Formula & Symmetry & System & Functional & Remark & Energy relative to the P-3m1 ordering with 33% unlike pairs [meV per atom] \\
\hline
In3AsSb2 & P-3m1 & P3m1 order with 17% unlike pairs & HSE06 & doubtful: it includes the strain energy of another functional's geometry & -1.098 \\
SrY2S3 & P-3m1 & 17% unlike-species pairs, P3m1 ordering & r²SCAN-L & doubtful: it includes the strain energy of another functional's geometry & 7.795 \\